Compound & Symmetry & observed & Method & Result \\
\hline
EuPdZn & No. 62 & - & r²SCAN & density 8.55 g/cm3; cohesive energy E$_{c}$ 3.24 eV per atom; DOS(E$_{F}$) 0.56 per eV per atom \\
half-Heusler NbRhSn & - & density 9.06 g/cm³ (AgAsMg type, powder, X-ray density) & r²SCAN & density 8.91 g/cm3; energy relative to competing phases -171 meV/atom; cohesive energy E$_{c}$ 5.62 eV per atom \\
CaRhSn$_{2}$ & No. 63 & - & r²SCAN & density 7.11 g/cm3; cohesive energy E$_{c}$ 4.21 eV per atom; DOS(E$_{F}$) 0.35 per eV per atom \\
BeCN2 & Cmc21 & - & r²SCAN+rVV10 & density 1.88 g/cm3; energy relative to competing phases 150 meV/atom; cohesive energy E$_{c}$ 5.79 eV per atom \\